At the PET-OMAD-S+D3(BJ) (machine-learned potential) level, K2In2I5Br (space group P1) shows a K$_{0}$ of 17 GPa.

At the Stillinger-Weber (force field) level, Cd3SSeTe (space group P63mc) shows a K$_{0}$ of 50 GPa.

At the PBEsol level, SrCa$_{2}$Zn$_{8}$Ga (space group R$\bar{3}$m) shows a K$_{0}$ of 60 GPa.

According to PET-OMat-S (machine-learned potential), LaPt$_{4}$Ni (space group P6/mmm) has a K$_{0}$ of 168 GPa.

At the PBEsol level, La$_{2}$Ir$_{4}$InGa$_{3}$ (space group P$\bar{4}$m2) shows a K$_{0}$ of 141 GPa.

According to MACE-MPA-0 (machine-learned potential), Ni$_{6}$AuZn$_{5}$ (space group P2/m) has a K$_{0}$ of 148 GPa.

According to r2SCAN, AgAsO$_{2}$ (space group C2) has a K$_{0}$ of 49 GPa.

At the PBEsol level, MgHg$_{3}$STe$_{3}$ (space group Amm2) shows a K$_{0}$ of 43 GPa.

According to PBEsol, Sc$_{2}$Zn$_{3}$Al (space group P6$_{3}$/mmc) has a K$_{0}$ of 93 GPa.

According to r2SCAN, Fe$_{2}$Pd$_{3}$Ni (space group C2/m) has a K$_{0}$ of 181 GPa.

At the PBEsol level, Sc$_{2}$HfP$_{2}$ (space group P4/mbm) shows a K$_{0}$ of 116 GPa.

At the MACE-MPA-0 (machine-learned potential) level, ordered LaSe$_{0.5}$S$_{1.5}$ (space group Pc) shows a K$_{0}$ of 72 GPa.

According to PET-OMat-S (machine-learned potential), BaZnTiSe4 (space group P4/nbm) has a K$_{0}$ of 24 GPa.

At the MACE-MPA-0 (machine-learned potential) level, ordered Hf$_{1.5}$Ti$_{0.5}$Pd (space group P4mm) shows a K$_{0}$ of 141 GPa.

According to PET-OMat-S (machine-learned potential), Ca$_{4}$GeS$_{5}$ (space group I4) has a K$_{0}$ of 54 GPa.

At the PET-MAD-S 1.6 (machine-learned potential) level, Au$_{2}$Ag$_{3}$ (space group R$\bar{3}$m) shows a K$_{0}$ of 106 GPa.

At the r2SCAN level, CsGaBiH (space group P3m1) shows a K$_{0}$ of 23 GPa.

According to PET-OMat-S (machine-learned potential), Ru$_{6}$Pt$_{4}$CuNiAl$_{4}$ (space group I4/mmm) has a K$_{0}$ of 207 GPa.

According to MACE-MPA-0 (machine-learned potential), TaNb3Cr4B8 (space group Cm) has a K$_{0}$ of 281 GPa.

At the MACE-MPA-0 (machine-learned potential) level, YScSe$_{2}$ (space group Cm) shows a K$_{0}$ of 81 GPa.

According to PBEsol, MnFe$_{6}$PtNi$_{2}$ (space group P4mm) (remark: doubtful: it relaxed to a cell whose proportions differ from the given one's by over 8%) has a K$_{0}$ of 197 GPa.

At the MACE-MPA-0 (machine-learned potential) level, Pt3Ni5 (space group P4/mmm) shows a K$_{0}$ of 219 GPa.

According to PBEsol, SrAu$_{2}$Cu (space group R$\bar{3}$m) has a K$_{0}$ of 65 GPa.

According to PBEsol, KLi2ScSb2 (space group C2/m) has a K$_{0}$ of 29 GPa.

According to MACE-MPA-0 (machine-learned potential), MgSc$_{2}$O (space group R3m) has a K$_{0}$ of 81 GPa.

At the PET-OMat-S+D3(BJ) (machine-learned potential) level, AlGaS$_{2}$I$_{2}$ (space group Pc) shows a K$_{0}$ of 19 GPa.

According to PET-OMat-S (machine-learned potential), MnPt$_{5}$ (space group Cmmm) has a K$_{0}$ of 191 GPa.

At the PET-OMAD-S+D3(BJ) (machine-learned potential) level, AuAlClBr$_{3}$ (space group P1) shows a K$_{0}$ of 13 GPa.

At the PBEsol level, BaLaAs (space group Fmmm) (remark: doubtful: it relaxed to a cell whose proportions differ from the given one's by over 8%) shows a K$_{0}$ of 38 GPa.

According to PBEsol, V$_{8}$Al$_{4}$CN$_{3}$ (space group P$\bar{3}$m1) has a K$_{0}$ of 191 GPa.

According to PET-MAD-S 1.6 (machine-learned potential), MgZr$_{2}$N$_{3}$ (space group Pnma) has a K$_{0}$ of 217 GPa.

At the SevenNet-0 (machine-learned potential) level, Ca2Co2BC (space group Imma) shows a K$_{0}$ of 48 GPa.